Computed values

According to DFT (r2SCAN), orthorhombic Ba-Rh-Sn compound BaRh2Sn2 (Fddd) has an interband contribution to ε_2 at 3 eV of 7.3 and an interband contribution to ε_2 at 5 eV of 7.0.

At the DFT (r2SCAN) level, tetragonal SrCuGaSi2 (strontium copper gallium silicide) (I-4m2) shows an interband contribution to ε_2 at 3 eV of 19 and an interband contribution to ε_2 at 5 eV of 8.6.

According to DFT (r2SCAN), tetragonal ordered CaPd2Sn1.5Ge0.5 (P-4m2) has an interband contribution to ε_2 at 0.5 eV of 60, an interband contribution to ε_2 at 0.75 eV of 60, an interband contribution to ε_2 at 1 eV of 39, an interband contribution to ε_2 at 1.25 eV of 29, an interband contribution to ε_2 at 1.5 eV of 15 and an interband contribution to ε_2 at 2 eV of 8.1.

According to DFT (r2SCAN), orthorhombic Hf-V-Co compound HfVCo (Imma) has an interband contribution to ε_2 at 3 eV of 19 and an interband contribution to ε_2 at 5 eV of 9.2.

At the DFT (r2SCAN) level, monoclinic Sc2RhGeSi (C2/m) shows an interband contribution to ε_2 at 3 eV of 14 and an interband contribution to ε_2 at 5 eV of 9.9.

According to DFT (r2SCAN), tetragonal Mg-Ni-Ga compound Mg4NiGa (I4/mcm) has an interband contribution to ε_2 at 3 eV of 11 and an interband contribution to ε_2 at 5 eV of 2.8.

At the DFT (r2SCAN) level, tetragonal YCo2SiP (I4mm) shows an interband contribution to ε_2 at 3 eV of 10 and an interband contribution to ε_2 at 5 eV of 8.2.

At the DFT (r2SCAN) level, tetragonal Sc-Ag-Au compound Sc5Ag4Au (P4/mmm) shows an interband contribution to ε_2 at 3 eV of 7.7 and an interband contribution to ε_2 at 5 eV of 6.3.

At the DFT (r2SCAN) level, orthorhombic Ba-Ag-Zn compound Ba3Ag2Zn2 (Immm) shows an interband contribution to ε_2 at 3 eV of 3.9 and an interband contribution to ε_2 at 5 eV of 3.3.

According to DFT (r2SCAN), cubic Nb-Fe-Sn compound NbFeSn (F-43m) has an interband contribution to ε_2 at 0.5 eV of 19, an interband contribution to ε_2 at 0.75 eV of 9.7, an interband contribution to ε_2 at 1 eV of 4.3, an interband contribution to ε_2 at 1.25 eV of 8.1, an interband contribution to ε_2 at 1.5 eV of 12 and an interband contribution to ε_2 at 2 eV of 21.

According to DFT (r2SCAN), monoclinic ordered Hf0.5Ti0.5Pd2 (C2/m) has an interband contribution to ε_2 at 0.5 eV of 31, an interband contribution to ε_2 at 0.75 eV of 28, an interband contribution to ε_2 at 1 eV of 26, an interband contribution to ε_2 at 1.25 eV of 14, an interband contribution to ε_2 at 1.5 eV of 11 and an interband contribution to ε_2 at 2 eV of 14.

At the DFT (r2SCAN) level, tetragonal Ni-Rh-Sn compound NiRhSn (P4/nmm) shows an interband contribution to ε_2 at 0.5 eV of 47, an interband contribution to ε_2 at 0.75 eV of 41, an interband contribution to ε_2 at 1 eV of 26, an interband contribution to ε_2 at 1.25 eV of 19, an interband contribution to ε_2 at 1.5 eV of 21 and an interband contribution to ε_2 at 2 eV of 20.

At the DFT (r2SCAN) level, tetragonal Hf-Pd-Ag compound Hf8Pd3Ag (P4/mmm) shows an interband contribution to ε_2 at 3 eV of 17 and an interband contribution to ε_2 at 5 eV of 10.

According to DFT (r2SCAN), Y6Pd2Al (Immm) has an interband contribution to ε_2 at 0.5 eV of 62, an interband contribution to ε_2 at 0.75 eV of 51, an interband contribution to ε_2 at 1 eV of 37, an interband contribution to ε_2 at 1.25 eV of 30, an interband contribution to ε_2 at 1.5 eV of 25 and an interband contribution to ε_2 at 2 eV of 16.

At the DFT (r2SCAN) level, orthorhombic YCu4Ge2 (yttrium copper germanide) (Cmmm) shows an interband contribution to ε_2 at 0.5 eV of 45, an interband contribution to ε_2 at 0.75 eV of 33, an interband contribution to ε_2 at 1 eV of 25, an interband contribution to ε_2 at 1.25 eV of 20, an interband contribution to ε_2 at 1.5 eV of 13 and an interband contribution to ε_2 at 2 eV of 13.

At the DFT (r2SCAN) level, YMg3 (Pm-3m) shows an interband contribution to ε_2 at 0.5 eV of 58, an interband contribution to ε_2 at 0.75 eV of 55, an interband contribution to ε_2 at 1 eV of 33, an interband contribution to ε_2 at 1.25 eV of 27, an interband contribution to ε_2 at 1.5 eV of 18 and an interband contribution to ε_2 at 2 eV of 10.

According to r2SCAN+rVV10, monoclinic BiSbAs (Cm) has an interband contribution to ε_2 at 3 eV of 17 and an interband contribution to ε_2 at 5 eV of 4.5.

According to DFT (r2SCAN), orthorhombic Sc-Ru-Al compound Sc2Ru2Al (Immm) has an interband contribution to ε_2 at 3 eV of 16 and an interband contribution to ε_2 at 5 eV of 8.4.

At the DFT (r2SCAN) level, hexagonal Ba10Ge7O3 (P-6m2) shows an interband contribution to ε_2 at 3 eV of 8.8 and an interband contribution to ε_2 at 5 eV of 6.5.

According to DFT (r2SCAN), tetragonal ScAuP2 (scandium gold phosphide) (P4/nmm) has an interband contribution to ε_2 at 3 eV of 16 and an interband contribution to ε_2 at 5 eV of 7.8.

At the DFT (r2SCAN) level, orthorhombic Mg-Pt-Sn compound Mg6Pt2Sn (Immm) shows an interband contribution to ε_2 at 3 eV of 7.6 and an interband contribution to ε_2 at 5 eV of 3.7.

According to DFT (r2SCAN), tetragonal Ti2CN (P4/mmm) has an interband contribution to ε_2 at 3 eV of 12 and an interband contribution to ε_2 at 5 eV of 11.

According to r2SCAN+rVV10, AgMgSn2Te4 (P2/m) has an interband contribution to ε_2 at 3 eV of 30 and an interband contribution to ε_2 at 5 eV of 5.2.

At the r2SCAN+rVV10 level, monoclinic La6GeSb2Se3 (C2/m) shows an interband contribution to ε_2 at 0.5 eV of 3.8, an interband contribution to ε_2 at 0.75 eV of 1.5, an interband contribution to ε_2 at 1 eV of 1.5, an interband contribution to ε_2 at 1.25 eV of 3.7, an interband contribution to ε_2 at 1.5 eV of 5.5 and an interband contribution to ε_2 at 2 eV of 6.0.

At the DFT (r2SCAN) level, orthorhombic Mn-Rh compound Mn3Rh (Immm) shows an interband contribution to ε_2 at 3 eV of 19 and an interband contribution to ε_2 at 5 eV of 8.0.

At the DFT (r2SCAN) level, cubic Nb-W-Cr compound NbWCr4 (F-43m) shows an interband contribution to ε_2 at 0.5 eV of 76, an interband contribution to ε_2 at 0.75 eV of 43, an interband contribution to ε_2 at 1 eV of 36, an interband contribution to ε_2 at 1.25 eV of 36, an interband contribution to ε_2 at 1.5 eV of 36 and an interband contribution to ε_2 at 2 eV of 43.

According to DFT (r2SCAN), monoclinic Sr-Cu-In compound SrCuIn (C2/m) has an interband contribution to ε_2 at 0.5 eV of 59, an interband contribution to ε_2 at 0.75 eV of 33, an interband contribution to ε_2 at 1 eV of 32, an interband contribution to ε_2 at 1.25 eV of 25, an interband contribution to ε_2 at 1.5 eV of 20 and an interband contribution to ε_2 at 2 eV of 9.8.

At the DFT (r2SCAN) level, rhombohedral La-Pt-Au compound LaPtAu4 (R3m) shows an interband contribution to ε_2 at 0.5 eV of 29, an interband contribution to ε_2 at 0.75 eV of 21, an interband contribution to ε_2 at 1 eV of 22, an interband contribution to ε_2 at 1.25 eV of 28, an interband contribution to ε_2 at 1.5 eV of 36 and an interband contribution to ε_2 at 2 eV of 18.

At the DFT (r2SCAN) level, tetragonal Ti-Zn-Al compound Ti9Zn2Al (P4/mmm) shows an interband contribution to ε_2 at 3 eV of 17 and an interband contribution to ε_2 at 5 eV of 7.4.

At the DFT (r2SCAN) level, Sc2ZrPt2 (P4/mbm) shows an interband contribution to ε_2 at 0.5 eV of 75, an interband contribution to ε_2 at 0.75 eV of 47, an interband contribution to ε_2 at 1 eV of 51, an interband contribution to ε_2 at 1.25 eV of 34, an interband contribution to ε_2 at 1.5 eV of 35 and an interband contribution to ε_2 at 2 eV of 19.

At the DFT (r2SCAN) level, tetragonal V-W-Ir compound VWIr6 (P4/mmm) shows an interband contribution to ε_2 at 0.5 eV of 55, an interband contribution to ε_2 at 0.75 eV of 68, an interband contribution to ε_2 at 1 eV of 46, an interband contribution to ε_2 at 1.25 eV of 55, an interband contribution to ε_2 at 1.5 eV of 46 and an interband contribution to ε_2 at 2 eV of 44.

According to DFT (r2SCAN), tetragonal La-Ir-Al compound LaIrAl5 (P4/mmm) has an interband contribution to ε_2 at 3 eV of 16 and an interband contribution to ε_2 at 5 eV of 7.7.